MACE-MPA-0 (machine-learned potential) run on TaIr2Ga in I4/mmm, no. 139 finished: cell volume per atom = 15.2 Å^3/atom
DFT-PBEsol run on Mg4SnSiO8 in F-43m, no. 216 finished: cell volume per atom = 10.4 Å^3/atom